DFT results

copper tungsten sulfide, freestanding sheet, +1% in-plane biaxial strain by rev-vdW-DF2 (remark: without LO-TO splitting) → highest phonon wavenumber at q = 0 (without LO–TO splitting) 441 cm⁻¹
BaPbHf2O6 (P4/mmm), at 5 GPa by HSE06@PBE → calculated E_g^dir 5.017 eV
monoclinic ordered Sn₀.₄Ge₀.₆S₀.₂Se₀.₈ (Cm, No. 8), +1% equibiaxial strain in (001) by GGA-PBEsol → V/N 23.6 A^3/atom
tetragonal MnGe₄Se₂Te₃ (I4mm, No. 107), [001] axis strained uniaxially by +2% by GGA-PBE → highest spin moment of any atom 4.246 μB, uniaxial stress σ (positive in tension) 1.133 GPa
GaNbS4 (R-3m) by GGA-PBEsol → mass per unit volume 4.316 g/cm3, average nearest-neighbor distance ⟨d_NN⟩ 2.525 angstrom, lattice constant a 4.262 angstrom, lattice parameter c 21.34 angstrom, mean distance d_avg of the 6 nearest atoms from the Ga site 2.685 angstrom
orthorhombic ordered Zr₀.₅Ti₀.₅O₂ (Cmmm, No. 65), +2.25% shear deformation between [100] and [001] by rigid-ion Morse (force field) → strain-induced change in total energy 3.739 meV/atom, shearing stress 4.596 GPa
rhombohedral CrFe₃O₆ (R3, No. 146) by PET-OMat-S (machine-learned potential) → V/N 10.5 A^3/atom
trigonal MoNiP₂ (P3̄m1, No. 164), -1.6% equibiaxial strain in (0001) by GGA-PBEsol → lattice constant a 3.257 angstrom, lattice parameter c 5.611 angstrom, mass per unit volume 6.979 g/cm3, average nearest-neighbor distance ⟨d_NN⟩ 2.298 angstrom, shortest Ni nearest-neighbour distance 2.247 angstrom, longest center-to-vertex distance in the Ni coordination polyhedron 2.247 angstrom
trigonal ordered WS₀.₂₅Se₁.₇₅ (P3m1, No. 156) by optB88-vdW → V/N 21.0 A^3/atom
tetragonal PbSn₄S₅ (I4/mmm, No. 139) by PET-MAD-S 1.6 (machine-learned potential) → V/N 25.2 A^3/atom
orthorhombic bismuth orthoborate (Pnma, No. 62), 3 GPa by HSEsol → calculated E_g^dir 4.089 eV
tetragonal CZTSe (I4̄2m, No. 121), +0.8% equibiaxial strain in (001) by PET-MAD-S 1.6 (machine-learned potential) → strain-induced change in total energy 0.625 meV/atom, average in-plane stress (σ_xx + σ_yy)/2 (tensile > 0) 0.538 GPa
trigonal Au₂CuGe₃ (P3̄m1, No. 164) by r2SCAN+D3(BJ) → density of states within about 0.4 eV of the Fermi energy 0.333 states/eV per atom
In2NSb (Cm) by GGA-PBE → density of states within about 0.2 eV of the Fermi energy 0.178 states/eV per atom
orthorhombic Mn₂SnS₄ (Cmmm, No. 65), +2.4% equibiaxial strain in (001) by r²SCAN → calculated E_g^dir 0.867 eV
tetragonal Pb₃SnTi₂O₉ (P4/mmm, No. 123) by GGA-PBEsol → lattice constant a 3.980 angstrom, lattice parameter c 11.88 angstrom, mass per unit volume 8.651 g/cm3, average nearest-neighbor distance ⟨d_NN⟩ 2.123 angstrom